formula & theory & equilibrium interfacial distance d0 [Å] \\
\hline
CuAu(101) on La2SiO5(−101) (X1 oxyorthosilicate structure) & r2SCAN+rVV10 & 2.06 \\